{"compound": "chalcopyrite BCuSe2", "method": "a thermal average over PBEsol's bands (fitted to HSE06's, with spin-orbit coupling)", "conductivity effective mass of holes from the HSE06 band structure [m₀]": 0.487}
{"compound": "half-Heusler ZrPdGe", "space_group": "F-43m", "system": "carriers: holes", "method": "a thermal average over PBEsol's bands (fitted to HSE06's, with spin-orbit coupling)", "conductivity effective mass of holes from the HSE06 band structure [m₀]": 0.761}
{"compound": "2H delafossite AlAuO2", "system": "carriers: holes", "method": "a thermal average over PBEsol's bands (fitted to HSE06's, with spin-orbit coupling)", "conductivity effective mass of holes from the HSE06 band structure [m₀]": 0.824}
{"compound": "Cd2GeP4Si", "space_group": "I-4, no. 82", "system": "carriers: holes", "method": "a thermal average over PBEsol's bands (fitted to HSE06's, with spin-orbit coupling)", "conductivity effective mass of holes from the HSE06 band structure [m₀]": 0.462}